First-principles data

transition-state theory on ωB97M-V//r²SCAN+rVV10 run on a-SiO2 with an OH site density of 4.1 sites/nm², reaction Ru(chd)(CO)3 → Ru(chd)(CO)2* + CO (Ru(chd)(CO)3 = tricarbonyl(1,3-cyclohexadiene)ruthenium) at a full inhibitor layer of bis(dimethylamino)dimethylsilane (bound by SiMe2(NMe2)2 + H* → SiC4H12N* + C2H7N; 2.1 per nm²), less one molecule per cell,, 1.45 nm² cell, gas at 10 Pa (remark: not checked against measurements; one patch of a glass that a learned potential made; the reference layer relaxed to a lower form; the slab has a lower form; with estimated vibrations) finished: base-10 logarithm of the per-site net rate in s⁻¹ at 150 °C, assuming no competing reactions = -8.2, base-10 logarithm of the per-site net rate in s⁻¹ at 250 °C, assuming no competing reactions = -6.6, base-10 logarithm of the per-site net rate in s⁻¹ at 350 °C, assuming no competing reactions = -5.5
LAK on r²SCAN geometries run on amorphous InGaZnO4, Ga atom (bonded to 4 O at 1.84 to 1.90 Å), defect-free, quenched sample 4 (remark: such values missed their lab check; a learned potential made the glass) finished: ⁷¹Ga QCC (C_Q) = -19.4 MHz
harmonic transition-state theory on optB88-vdW//rev-vdW-DF2 run on the reaction Ru(C6H6)(chd)* → Ru(cyclo[CCHCHCHCHCH])(chd)* + H* on Ru(0001) precovered with 5.0 O per nm², 1.59 nm² cell, chd: 1,3-cyclohexadiene (remark: the same calculation in rev-vdW-DF2 missed its lab check on clean surfaces' barriers; any barrier to entering the layer is left out; may be too fast, as any rise to the separated fragments isn't counted) finished: log10 of the reactive sticking probability at 300 °C, assuming no blocking by the layer = 0.0
HSE06 ΔSCF on r²SCAN+rVV10 geometries run on β-Si3N4(0001) with 6.0 NH2 and 6.0 NH per nm², O atom (in a molecule with no bond to the surface; bonded to C; accepting an H bond from N) of intact adsorbed HCOOH, coverage 0.67 per nm² (remark: its lab check passed, but had no case like this) finished: O 1s core ionization energy (relative to the vacuum level of the surface with no adsorbate, calibrated using one experimental peak) = 536.26 eV
harmonic transition-state theory on optB88-vdW//rev-vdW-DF2 run on the reaction Mo(CH2CHCH2)Cp(CO)2* → Mo(cyclo[CCHCHCHCH])(CH2CHCH2)(CO)2* + H* on Mo(110) precovered with 11.4 H per nm², 1.75 nm² cell (remark: the same calculation in rev-vdW-DF2 missed its lab check on clean surfaces' barriers; an adsorbed state may be short-lived; may be too fast, as any rise to the separated fragments isn't counted) finished: lg(k_fwd/s⁻¹) at 200 °C = -5.4, lg(k_fwd/s⁻¹) at 300 °C = -2.3, lg(k_fwd/s⁻¹) at 400 °C = 0.0
RPBE//r²SCAN+rVV10 run on amorphous HfO2 with an unpassivated surface, reaction Hf(tfac)2* + Htfac(g) → Hf(tfac)3* + H* (on O) (tfac = trifluoroacetylacetonate) at a top Hf atom (originally bonded to 5 O), 1.19 nm² cell (remark: not checked against measurements; a state may be metastable; crowded by its periodic images; one patch of a glass that a learned potential made) finished: reaction energy of ligand uptake = -0.02 eV
HSE06 (partly with r²SCAN force constants) + T-matrix and Boltzmann transport run on zinc-blende GeSi (F-43m), Zr on Si's site, ordered model, neutral, Zr relaxed off the site, 1e20 defects/cm³, 300 K, relaxation-time approximation (remark: the same calculation in r2SCAN missed its lab check; from a small supercell, whose images affect the defect strongly; the real, disordered material conducts heat much less well) finished: phonon frequency f_50 at 50% of the accumulated κ_ph = 1.2 THz, phonon MFP at 50% thermal conductivity accumulation = 1000 nm
rev-vdW-DF2//r²SCAN+rVV10 run on H-passivated Si(100)-(2×1), each dimer atom bonded to one H, reaction Si-H* + AlMe3 → Si-AlMe2* + CH4 (ligand exchange on a hydrogen-ended surface), 1.18 nm² cell (remark: not checked against measurements) finished: activation energy from the adsorbed state = 0.90 eV, ΔE_TS with reactants at infinite separation as reference = 0.43 eV, ΔE‡_rev (adsorbed products) = 1.31 eV, max(E_j − E_i) over all states i and later states j of the reaction path, including the desorbed state = 0.90 eV